Formula & Symmetry & Theory & ΔE$_f$ [eV/atom] \\
\hline
TiHfSe$_4$ & P2/m & HSE06+D3 & -1.4 \\